Relaxed structures from a DFT study of these cases:
- an O vacancy with added H near the interface of SiO2 on the polar faces of 4H-SiC (model 3)
- an O vacancy near the interface of SiO2 on the polar faces of 4H-SiC (model 3)

They can include metastable forms and reference structures, such as a clean host or a free molecule. Learned potentials proposed many of the starting structures, and made any amorphous part.

A periodic cell (C91H9O61Si119, charge +1), relaxed in HSE06:
280
Lattice="11.0972 0 0 -0.4268 11.089 0 -0.2774 0.1456 26.3739" pbc="T T T"
C 4.111 4.499 0.627
C 3.279 7.484 0.595
C 8.036 0.793 0.683
C 5.031 1.527 0.725
C 10.136 3.012 0.748
C 7.128 3.768 0.679
C 5.509 9.65 0.693
C 0.045 0.055 0.764
C 1.963 2.183 0.771
C 1.158 5.219 0.769
C 9.3 5.967 0.798
C 6.316 6.712 0.778
C 0.34 8.17 0.812
C 8.52 8.979 0.831
C 2.415 10.412 0.847
Si 9.778 1.263 1.29
Si 6.741 2.03 1.324
Si 3.718 2.752 1.261
Si 8.849 4.241 1.325
Si 5.846 4.983 1.317
Si 2.867 5.743 1.287
Si 5.016 7.942 1.311
Si 4.191 10.886 1.301
Si 0.733 3.496 1.36
Si -0.101 6.453 1.384
Si 8.035 7.203 1.363
Si 2.037 8.657 1.386
Si 10.238 9.445 1.424
Si 7.182 10.184 1.375
Si 1.632 0.542 1.639
C 9.744 1.27 3.217
C 6.743 2.018 3.215
C 3.737 2.756 3.188
C 8.867 4.23 3.226
C 5.871 4.974 3.21
C 2.898 5.726 3.198
C 8.031 7.209 3.249
C 5.024 7.936 3.212
C 4.183 10.883 3.216
C 0.762 3.492 3.252
C -0.085 6.452 3.269
C 2.056 8.66 3.276
C 10.193 9.42 3.303
C 7.182 10.157 3.252
C 1.63 0.537 3.431
Si 8.456 2.503 3.848
Si 5.453 3.249 3.835
Si 2.475 3.995 3.845
Si 7.592 5.467 3.848
Si 4.599 6.21 3.844
Si 6.318 0.292 3.858
Si 3.361 1.041 3.901
Si 0.327 1.786 3.922
Si 10.579 4.728 3.873
Si 1.626 6.937 3.884
Si 9.743 7.689 3.892
Si 6.74 8.427 3.858
Si 3.76 9.162 3.873
Si 8.896 10.646 3.885
Si 0.785 9.879 3.958
C 5.47 3.242 5.74
C 7.604 5.461 5.749
C 4.613 6.204 5.745
C 6.328 0.283 5.756
C 3.355 1.033 5.79
C 0.346 1.775 5.805
C 8.463 2.499 5.752
C 2.488 3.987 5.752
C 10.597 4.726 5.771
C 1.637 6.938 5.779
C 9.747 7.683 5.786
C 6.749 8.418 5.756
C 3.767 9.162 5.77
C 0.788 9.889 5.834
C 8.895 10.637 5.781
Si 1.638 0.54 6.417
Si 9.74 1.273 6.397
Si 6.753 2.008 6.365
Si 3.769 2.76 6.383
Si 0.784 3.5 6.398
Si 8.892 4.228 6.37
Si 5.894 4.97 6.36
Si 2.914 5.707 6.386
Si -0.067 6.45 6.399
Si 8.035 7.187 6.374
Si 5.044 7.925 6.378
Si 2.07 8.657 6.416
Si 10.171 9.403 6.421
Si 7.184 10.139 6.382
Si 4.201 10.882 6.394
C 1.642 0.537 8.319
C 9.755 1.264 8.281
C 6.762 1.998 8.258
C 3.771 2.752 8.272
C 0.797 3.492 8.296
C 8.91 4.226 8.261
C 5.899 4.966 8.251
C 2.917 5.703 8.283
C -0.053 6.453 8.295
C 8.049 7.183 8.26
C 5.049 7.918 8.27
C 2.073 8.658 8.307
C 10.18 9.403 8.317
C 7.195 10.129 8.278
C 4.202 10.876 8.281
Si 7.193 3.735 8.849
Si 8.057 0.767 8.891
Si 5.046 1.518 8.888
Si 2.079 2.265 8.935
Si 10.188 2.982 8.898
Si 4.192 4.469 8.898
Si 1.216 5.212 8.929
Si 9.335 5.959 8.887
Si 6.345 6.693 8.873
Si 3.348 7.42 8.919
Si 0.367 8.176 8.944
Si 8.476 8.894 8.921
Si 5.485 9.641 8.894
Si 2.499 10.383 8.921
Si -0.499 11.13 8.942
C 7.205 3.734 10.716
C 8.073 0.755 10.785
C 5.048 1.514 10.78
C 10.2 2.967 10.796
C 4.189 4.466 10.795
C 1.217 5.203 10.845
C 9.358 5.958 10.774
C 6.358 6.693 10.753
C 3.349 7.41 10.823
C 8.49 8.878 10.832
C 5.493 9.634 10.784
C 2.506 10.381 10.821
C 2.092 2.264 10.859
C 0.38 8.185 10.862
C -0.495 11.131 10.865
Si 6.778 2.005 11.306
Si 8.921 4.225 11.321
Si 5.917 4.966 11.315
Si 1.658 0.528 11.431
Si 8.062 7.133 11.435
Si 5.07 7.901 11.39
Si 7.207 10.117 11.399
Si 4.222 10.87 11.4
Si 9.746 1.278 11.485
Si 3.814 2.758 11.482
Si 0.785 3.475 11.458
Si 2.92 5.688 11.466
Si -0.046 6.455 11.457
Si 2.102 8.662 11.471
Si 10.177 9.403 11.493
C 6.788 1.981 13.119
C 8.955 4.231 13.141
C 5.9 4.973 13.135
C 1.681 0.525 13.324
C 5.08 7.872 13.267
C 7.203 10.097 13.277
C 4.251 10.863 13.291
C 0.771 3.471 13.415
C 2.919 5.681 13.408
C -0.015 6.466 13.364
C 8.069 7.083 13.364
C 2.14 8.677 13.4
C 10.176 9.42 13.433
C 9.73 1.298 13.541
C 3.851 2.763 13.483
Si 6.387 0.314 13.784
Si 6.792 8.336 13.844
Si 3.432 0.992 13.923
Si 0.41 1.72 13.941
Si 8.338 2.655 13.915
Si 5.713 3.29 13.905
Si 10.545 4.761 13.895
Si 7.583 5.252 13.883
Si 4.678 6.136 13.862
Si 2.483 3.959 14.032
Si 1.685 6.969 14.027
Si 9.755 7.652 13.999
Si 3.907 9.14 13.971
Si 0.824 9.888 13.955
Si 8.83 10.622 14.045
C 7.21 3.737 15.124
O 6.496 0.531 15.397
O 10.172 4.945 15.493
O 4.824 5.947 15.48
H 9.752 7.664 15.479
O 6.758 8.247 15.468
O 3.385 0.764 15.562
O 4.267 9.12 15.609
O 0.925 10.046 15.609
O 2.178 3.882 15.68
O 1.729 7.165 15.669
O 8.506 10.642 15.679
O 0.973 1.516 15.874
H 7.198 3.752 16.208
Si 2.076 0.204 16.31
Si 5.607 8.732 16.491
Si 7.148 11.092 16.477
Si 1.373 2.941 16.734
Si 10.478 4.917 17.069
Si 4.7 6.071 17.076
Si 1.815 6.793 17.243
O -0.075 3.395 17.293
O 6.338 9.938 17.291
O 7.922 1.223 17.457
O 0.635 5.775 17.54
O 5.284 7.523 17.503
O 3.176 6.01 17.553
H 2.263 2.552 17.822
O 5.443 4.837 17.773
O 2.003 11.044 17.837
O 9.291 5.517 17.979
O 1.671 7.936 18.382
Si 7.578 1.711 18.942
O 7.004 3.22 18.997
Si 5.669 4.116 19.198
Si 9.5 6.291 19.422
O 10.39 7.659 19.401
Si 2.315 10.683 19.412
O 6.47 0.749 19.629
O 4.406 3.185 19.61
Si 0.776 8.24 19.726
O 3.657 9.766 19.685
O 8.962 1.62 19.775
O 8.028 6.728 19.898
O 1 9.851 19.899
O 2.896 1.036 20.137
O 10.257 5.182 20.338
O 5.889 5.254 20.318
O 5.687 7.908 20.389
Si 6.638 6.634 20.718
Si 3.771 2.251 20.786
Si 4.595 9.032 20.839
Si 6.207 0.647 21.235
O 1.204 7.604 21.162
Si 9.014 1.664 21.387
O 4.973 1.599 21.643
O 5.431 10.204 21.587
O 2.878 3.147 21.77
O 9.411 3.146 21.834
Si 10.263 4.507 21.809
O 7.548 1.212 21.942
O 3.611 8.293 21.869
O 10.082 0.629 21.997
O 2.761 5.779 22.085
O 7.023 6.521 22.291
Si 2.374 7.344 22.265
O 0.635 4.258 22.407
Si 2.233 4.349 22.63
O 9.483 5.527 22.753
O 8.79 9.619 23.286
Si 8.115 6.042 23.382
Si 9.507 11.059 23.459
O 2.024 7.636 23.853
O -0.119 11.08 24.123
O 2.623 4.264 24.213
O 8.616 7.267 24.285
O 7.544 4.996 24.437
Si 8.076 8.748 24.444
O 9.007 0.808 24.467
O 6.471 8.675 24.541
O 7.192 2.463 24.668
O 5.175 4.009 24.652
O 3.981 9.1 24.685
O 5.928 11.144 24.695
O 4.077 6.39 24.766
Si 3.18 7.729 25.049
Si 3.868 4.813 25.127
Si 7.585 1.01 25.203
Si 6.69 3.875 25.197
Si 5.384 9.699 25.211
Si 0.832 0.407 25.584
O 1.379 1.974 25.744
O 8.583 9.395 25.823
O 1.749 10.559 25.813
H 4.756 1.657 26.001
H 9.901 3.176 26.025
H 0.83 5.353 26.045
H 9.052 6.137 26.081
H 6.062 6.856 26.057
H 0.061 8.328 26.089

A periodic cell (C91H9O61Si119, net moment 1 μB), relaxed in HSE06:
280
Lattice="11.0972 0 0 -0.4268 11.089 0 -0.2774 0.1456 26.3739" pbc="T T T"
C 4.114 4.493 0.613
C 3.271 7.482 0.592
C 8.03 0.788 0.68
C 5.026 1.525 0.711
C 10.127 3.012 0.74
C 7.13 3.765 0.681
C 5.505 9.644 0.687
C 0.036 0.053 0.757
C 1.954 2.181 0.757
C 1.151 5.219 0.755
C 9.293 5.967 0.798
C 6.309 6.709 0.769
C 0.332 8.171 0.801
C 8.511 8.978 0.823
C 2.409 10.411 0.839
Si 3.711 2.749 1.248
Si 9.77 1.263 1.286
Si 6.735 2.027 1.318
Si 0.725 3.496 1.349
Si 8.845 4.242 1.328
Si 5.843 4.98 1.31
Si 2.862 5.739 1.274
Si 5.008 7.939 1.308
Si 4.184 10.884 1.292
Si -0.108 6.454 1.377
Si 8.027 7.203 1.357
Si 2.028 8.657 1.38
Si 10.228 9.445 1.417
Si 7.174 10.181 1.374
Si 1.624 0.543 1.631
C 9.73 1.273 3.207
C 6.729 2.02 3.205
C 3.723 2.759 3.172
C 0.748 3.496 3.239
C 8.855 4.234 3.221
C 5.859 4.977 3.199
C 2.885 5.728 3.183
C 8.017 7.213 3.239
C 5.009 7.939 3.203
C 7.167 10.16 3.245
C 4.169 10.886 3.204
C -0.097 6.457 3.258
C 2.042 8.664 3.265
C 10.178 9.424 3.291
C 1.616 0.541 3.419
Si 8.441 2.506 3.842
Si 5.438 3.253 3.825
Si 2.46 3.999 3.834
Si 7.577 5.471 3.841
Si 4.585 6.213 3.835
Si 6.303 0.295 3.851
Si 3.346 1.046 3.892
Si 0.312 1.79 3.913
Si 10.566 4.733 3.866
Si 1.612 6.941 3.875
Si 9.728 7.694 3.885
Si 6.724 8.43 3.852
Si 3.745 9.166 3.865
Si 8.881 10.65 3.878
Si 0.77 9.883 3.951
C 6.306 0.291 5.742
C 8.442 2.508 5.738
C 5.447 3.251 5.723
C 2.467 3.996 5.736
C 7.583 5.471 5.736
C 4.592 6.213 5.73
C 6.727 8.425 5.744
C 3.334 1.042 5.776
C 0.325 1.784 5.791
C 10.577 4.735 5.757
C 1.617 6.947 5.765
C 9.726 7.692 5.773
C 3.745 9.17 5.758
C 0.767 9.898 5.822
C 8.874 10.645 5.768
Si 1.617 0.55 6.41
Si 9.719 1.282 6.388
Si 6.73 2.018 6.353
Si 3.747 2.77 6.373
Si 0.763 3.51 6.389
Si 8.87 4.238 6.36
Si 5.871 4.98 6.35
Si 2.893 5.717 6.377
Si -0.089 6.461 6.39
Si 8.013 7.197 6.367
Si 5.02 7.933 6.372
Si 2.048 8.666 6.41
Si 10.149 9.413 6.415
Si 7.162 10.146 6.373
Si 4.178 10.89 6.385
C 6.73 2.013 8.235
C 8.882 4.242 8.24
C 5.87 4.98 8.234
C 8.022 7.199 8.247
C 1.614 0.551 8.303
C 9.726 1.277 8.262
C 3.742 2.767 8.254
C 0.77 3.508 8.277
C 2.892 5.718 8.265
C -0.08 6.47 8.277
C 5.019 7.93 8.258
C 2.046 8.67 8.296
C 10.153 9.418 8.303
C 7.166 10.138 8.259
C 4.173 10.888 8.265
Si 7.164 3.748 8.833
Si 10.997 0.056 8.936
Si 8.022 0.779 8.869
Si 5.013 1.532 8.874
Si 2.049 2.28 8.926
Si 10.158 2.998 8.882
Si 4.161 4.483 8.888
Si 1.19 5.233 8.915
Si 9.308 5.975 8.876
Si 6.317 6.708 8.864
Si 3.317 7.433 8.918
Si 0.339 8.193 8.94
Si 8.451 8.911 8.917
Si 5.455 9.654 8.884
Si 2.469 10.397 8.916
C 8.023 0.769 10.743
C 7.17 3.75 10.693
C 6.327 6.71 10.739
C -0.105 0.065 10.847
C 5.005 1.53 10.756
C 2.055 2.287 10.836
C 10.162 2.989 10.764
C 4.154 4.483 10.779
C 1.187 5.235 10.812
C 9.328 5.98 10.756
C 3.312 7.426 10.822
C 8.463 8.899 10.825
C 5.456 9.648 10.768
C 2.468 10.401 10.806
C 0.348 8.21 10.852
Si 6.735 2.018 11.28
Si 8.888 4.244 11.3
Si 5.883 4.982 11.298
Si 1.617 0.557 11.438
Si 0.748 3.51 11.433
Si -0.076 6.479 11.445
Si 8.033 7.153 11.427
Si 5.035 7.915 11.383
Si 7.169 10.136 11.383
Si 4.183 10.887 11.39
Si 9.69 1.297 11.457
Si 3.772 2.774 11.473
Si 2.883 5.699 11.471
Si 2.065 8.689 11.477
Si 10.155 9.434 11.5
C 6.731 1.998 13.088
C 8.915 4.254 13.116
C 5.866 4.988 13.112
C 1.636 0.569 13.313
C 0.723 3.532 13.328
C -0.051 6.498 13.349
C 8.039 7.105 13.35
C 5.044 7.882 13.255
C 7.16 10.112 13.256
C 4.209 10.881 13.275
C 9.633 1.315 13.413
C 2.879 5.68 13.425
C 2.101 8.708 13.406
C 10.159 9.46 13.446
C 3.807 2.778 13.454
Si 6.343 0.333 13.766
Si 6.757 8.353 13.828
Si 3.375 1.016 13.921
Si 0.295 1.79 13.901
Si 8.291 2.664 13.86
Si 5.662 3.303 13.879
Si 10.514 4.784 13.867
Si 7.548 5.266 13.865
Si 4.645 6.142 13.852
Si 2.412 3.926 14.049
Si 1.653 6.99 14.016
Si 9.726 7.686 13.991
Si 3.871 9.158 13.956
Si 0.813 9.963 14.015
Si 8.794 10.659 14.002
C 7.172 3.74 15.092
O 6.474 0.555 15.38
O 3.404 0.809 15.543
O 10.137 4.97 15.466
O 4.861 5.944 15.465
H 9.716 7.68 15.471
O 6.731 8.257 15.451
O 4.244 9.126 15.59
O 8.48 10.668 15.638
O 2.123 3.691 15.676
O 1.718 7.172 15.66
O 0.992 10.144 15.656
H 7.174 3.74 16.176
Si 7.129 11.098 16.447
Si 2.281 0.15 16.504
Si 5.577 8.74 16.475
O 1.338 1.366 16.969
Si 1.44 2.978 17.01
Si 10.472 4.886 17.035
Si 4.722 6.06 17.059
Si 1.833 6.746 17.214
O -0.133 3.369 17.266
O 6.316 9.947 17.266
O 7.922 1.197 17.459
O 0.641 5.744 17.5
O 3.191 5.944 17.488
O 5.263 7.528 17.493
O 5.484 4.85 17.788
O 2.569 10.636 17.809
O 9.323 5.52 17.988
H 2.263 3.397 18.141
O 1.747 7.854 18.388
Si 7.607 1.672 18.946
O 7.039 3.182 18.986
Si 5.72 4.094 19.193
Si 9.593 6.263 19.427
O 10.476 7.636 19.432
Si 2.52 10.556 19.417
O 4.476 3.156 19.628
O 6.524 0.697 19.667
Si 0.875 8.211 19.718
O 8.992 1.603 19.781
O 3.799 9.647 19.864
O 1.125 9.818 19.858
O 8.138 6.681 19.968
O 3.013 0.96 20.068
O 5.97 5.21 20.331
O 10.36 5.155 20.342
O 5.83 7.86 20.479
Si 3.831 2.183 20.762
Si 6.744 6.559 20.763
Si 4.741 8.948 20.987
O 1.334 7.603 21.16
Si 6.268 0.601 21.274
Si 9.045 1.67 21.387
O 5.006 1.524 21.66
O 5.568 10.155 21.698
O 2.923 3.069 21.752
O 9.432 3.156 21.835
Si 10.338 4.484 21.811
O 10.107 0.631 22.007
O 7.588 1.23 21.967
O 3.772 8.17 22.006
O 2.8 5.715 22.094
O 7.098 6.404 22.339
Si 2.455 7.287 22.288
O 0.693 4.17 22.415
Si 2.292 4.272 22.619
O 9.61 5.534 22.774
O 8.766 9.619 23.281
Si 8.225 5.994 23.413
Si 9.501 11.051 23.458
O 2.027 7.602 23.856
O -0.127 11.049 24.126
O 2.69 4.2 24.203
O 8.652 7.263 24.297
Si 8.068 8.731 24.438
O 9.014 0.813 24.471
O 7.712 4.923 24.477
O 6.463 8.633 24.539
O 5.252 4.096 24.627
O 7.151 2.432 24.675
O 3.972 9.099 24.694
O 5.947 11.109 24.686
O 4.075 6.394 24.767
Si 3.901 4.813 25.116
Si 3.173 7.724 25.053
Si 7.585 0.991 25.203
Si 6.74 3.873 25.202
Si 5.387 9.675 25.208
Si 0.822 0.4 25.579
O 1.365 1.969 25.731
O 8.558 9.403 25.813
O 1.743 10.557 25.806
H 4.755 1.653 25.987
H 9.886 3.179 26.017
H 0.82 5.355 26.032
H 6.052 6.856 26.049
H 9.046 6.132 26.082
H 0.052 8.329 26.079

A periodic cell (C91H9O61Si119, charge -1), relaxed in HSE06:
280
Lattice="11.0972 0 0 -0.4268 11.089 0 -0.2774 0.1456 26.3739" pbc="T T T"
C 4.11 4.488 0.604
C 3.267 7.478 0.584
C 8.025 0.783 0.676
C 5.022 1.521 0.705
C 10.123 3.008 0.734
C 7.127 3.76 0.677
C 1.146 5.215 0.749
C 5.501 9.64 0.681
C 0.031 0.049 0.752
C 1.95 2.177 0.751
C 9.289 5.963 0.792
C 6.305 6.704 0.763
C 0.327 8.167 0.795
C 8.507 8.973 0.817
C 2.405 10.407 0.833
Si 3.706 2.745 1.244
Si 9.765 1.259 1.283
Si 6.73 2.023 1.315
Si 0.72 3.492 1.346
Si 8.842 4.238 1.326
Si 5.839 4.976 1.306
Si 2.858 5.734 1.269
Si 5.004 7.934 1.304
Si 4.18 10.88 1.288
Si -0.112 6.45 1.373
Si 8.023 7.199 1.354
Si 2.024 8.653 1.376
Si 10.224 9.441 1.414
Si 7.17 10.176 1.371
Si 1.619 0.538 1.626
C 9.726 1.27 3.201
C 6.724 2.016 3.199
C 3.718 2.755 3.166
C 0.743 3.493 3.232
C 8.85 4.231 3.215
C 5.854 4.974 3.192
C 2.881 5.725 3.176
C 8.012 7.21 3.232
C 5.005 7.935 3.196
C 7.163 10.157 3.239
C 4.165 10.882 3.197
C -0.101 6.454 3.252
C 2.037 8.661 3.258
C 10.174 9.421 3.285
C 1.611 0.538 3.413
Si 6.298 0.292 3.849
Si 8.437 2.503 3.84
Si 5.433 3.25 3.823
Si 2.455 3.996 3.832
Si 7.572 5.468 3.84
Si 4.58 6.21 3.833
Si 3.341 1.042 3.89
Si 0.308 1.787 3.912
Si 10.562 4.73 3.864
Si 1.608 6.938 3.872
Si 9.723 7.691 3.883
Si 6.72 8.427 3.85
Si 3.74 9.163 3.863
Si 0.765 9.88 3.949
Si 8.877 10.647 3.877
C 6.302 0.288 5.736
C 8.438 2.506 5.732
C 5.442 3.249 5.716
C 2.463 3.994 5.729
C 7.578 5.468 5.73
C 4.588 6.211 5.723
C 6.722 8.423 5.737
C 3.33 1.039 5.769
C 0.321 1.782 5.784
C 10.573 4.733 5.751
C 1.613 6.945 5.758
C 9.721 7.69 5.766
C 3.741 9.168 5.751
C 0.762 9.896 5.815
C 8.87 10.643 5.762
Si 5.866 4.977 6.349
Si 1.612 0.548 6.412
Si 9.715 1.28 6.389
Si 6.725 2.015 6.353
Si 3.742 2.767 6.373
Si 0.759 3.508 6.391
Si 8.866 4.236 6.36
Si 2.889 5.715 6.376
Si -0.093 6.459 6.39
Si 8.009 7.195 6.367
Si 5.016 7.931 6.371
Si 2.043 8.663 6.41
Si 10.145 9.411 6.416
Si 7.158 10.144 6.373
Si 4.173 10.888 6.385
C 6.726 2.011 8.228
C 3.736 2.765 8.247
C 8.878 4.24 8.234
C 5.866 4.979 8.228
C 8.018 7.197 8.242
C 1.609 0.55 8.297
C 9.722 1.276 8.256
C 0.766 3.507 8.271
C 2.887 5.717 8.258
C -0.085 6.47 8.27
C 5.015 7.929 8.251
C 2.041 8.669 8.288
C 10.149 9.418 8.298
C 7.162 10.137 8.253
C 4.168 10.886 8.257
Si 7.161 3.746 8.832
Si 10.992 0.058 8.943
Si 8.018 0.778 8.872
Si 5.008 1.53 8.874
Si 2.043 2.278 8.932
Si 10.155 2.995 8.888
Si 4.156 4.481 8.888
Si 1.185 5.231 8.917
Si 9.304 5.973 8.876
Si 6.313 6.706 8.863
Si 3.312 7.432 8.918
Si 0.335 8.193 8.941
Si 8.447 8.911 8.918
Si 5.45 9.654 8.885
Si 2.464 10.396 8.919
C 8.021 0.77 10.735
C 5 1.529 10.749
C 7.166 3.749 10.687
C 6.324 6.709 10.733
C -0.111 0.067 10.843
C 2.049 2.287 10.83
C 10.158 2.988 10.759
C 4.15 4.481 10.773
C 1.182 5.234 10.802
C 9.323 5.979 10.75
C 3.308 7.426 10.816
C 0.343 8.211 10.846
C 8.459 8.9 10.82
C 5.451 9.648 10.763
C 2.463 10.401 10.797
Si 6.731 2.014 11.276
Si 8.888 4.24 11.3
Si 5.878 4.979 11.296
Si -0.077 6.477 11.443
Si 8.03 7.154 11.426
Si 5.031 7.915 11.379
Si 7.166 10.141 11.382
Si 4.173 10.886 11.391
Si 1.606 0.563 11.462
Si 9.693 1.302 11.487
Si 3.763 2.77 11.475
Si 0.741 3.502 11.457
Si 2.875 5.697 11.467
Si 2.06 8.693 11.478
Si 10.153 9.441 11.503
C 6.722 1.997 13.08
C 8.912 4.254 13.111
C 5.863 4.987 13.106
C 5.042 7.882 13.248
C 1.632 0.571 13.303
C 0.718 3.532 13.317
C -0.057 6.501 13.341
C 8.035 7.105 13.344
C 7.156 10.112 13.252
C 4.203 10.881 13.274
C 9.629 1.32 13.403
C 3.8 2.777 13.444
C 2.878 5.681 13.413
C 2.095 8.707 13.404
C 10.156 9.465 13.443
Si 6.336 0.333 13.758
Si 8.297 2.65 13.847
Si 4.639 6.141 13.842
Si 6.755 8.355 13.82
Si 3.346 1.013 13.914
Si 5.653 3.299 13.871
Si 10.526 4.772 13.858
Si 7.547 5.26 13.86
Si 3.864 9.158 13.947
Si 2.392 3.921 14.037
Si 1.649 6.988 14.005
Si 9.726 7.692 13.983
Si 0.814 9.989 14.012
Si 8.797 10.681 13.993
Si 0.289 1.804 14.152
C 7.168 3.733 15.082
O 6.465 0.552 15.374
O 6.725 8.252 15.446
O 3.383 0.827 15.543
O 10.135 4.985 15.456
O 4.856 5.947 15.457
H 9.712 7.682 15.463
O 4.24 9.12 15.581
O 8.471 10.655 15.632
O 2.15 3.715 15.672
O 1.715 7.153 15.654
O 0.997 10.142 15.661
H 7.174 3.729 16.166
Si 7.124 11.09 16.432
Si 2.285 0.145 16.518
Si 5.569 8.736 16.465
Si 1.395 2.933 16.946
Si 10.464 4.866 17.021
Si 4.715 6.057 17.048
O 1.421 1.327 17.171
Si 1.825 6.719 17.203
O -0.172 3.347 17.259
O 6.309 9.942 17.259
O 7.913 1.187 17.452
O 0.62 5.739 17.504
O 3.19 5.934 17.49
O 5.258 7.524 17.488
O 5.489 4.854 17.782
O 2.623 10.561 17.779
O 9.314 5.506 17.984
H 2.182 3.457 18.07
O 1.748 7.83 18.382
Si 7.602 1.663 18.934
O 7.036 3.174 18.985
Si 5.718 4.09 19.179
Si 9.598 6.251 19.412
O 10.477 7.628 19.434
Si 2.536 10.533 19.382
O 4.476 3.152 19.619
O 6.523 0.688 19.665
Si 0.88 8.2 19.702
O 8.985 1.596 19.777
O 1.137 9.806 19.839
O 3.806 9.625 19.868
O 3.031 0.935 20.042
O 8.147 6.669 19.972
O 10.363 5.148 20.341
O 5.971 5.2 20.326
O 5.843 7.852 20.487
Si 3.829 2.167 20.736
Si 6.75 6.544 20.756
Si 4.748 8.936 20.987
O 1.339 7.599 21.153
Si 6.263 0.594 21.267
Si 9.037 1.666 21.38
O 5.001 1.518 21.651
O 2.918 3.05 21.735
O 5.569 10.149 21.701
O 9.427 3.151 21.834
Si 10.339 4.475 21.804
O 10.1 0.628 22.003
O 7.583 1.224 21.966
O 3.783 8.15 22.01
O 2.798 5.702 22.087
O 7.101 6.383 22.336
Si 2.458 7.277 22.277
O 0.693 4.154 22.411
Si 2.293 4.255 22.603
O 9.62 5.523 22.779
O 8.761 9.615 23.276
Si 8.23 5.982 23.408
Si 9.495 11.048 23.452
O 2.025 7.593 23.847
O -0.133 11.044 24.122
O 2.697 4.185 24.189
O 8.649 7.257 24.289
Si 8.064 8.724 24.431
O 9.009 0.807 24.468
O 7.721 4.914 24.479
O 6.458 8.627 24.533
O 5.256 4.098 24.62
O 7.145 2.426 24.671
O 3.968 9.094 24.688
O 5.943 11.103 24.682
O 4.071 6.387 24.761
Si 3.169 7.718 25.046
Si 3.9 4.806 25.108
Si 7.581 0.986 25.2
Si 6.742 3.869 25.2
Si 5.383 9.669 25.204
Si 0.816 0.396 25.575
O 1.359 1.965 25.724
O 8.552 9.396 25.806
O 1.738 10.554 25.799
H 4.751 1.649 25.981
H 9.881 3.175 26.011
H 0.814 5.352 26.025
H 6.048 6.851 26.043
H 9.041 6.127 26.077
H 0.047 8.325 26.073
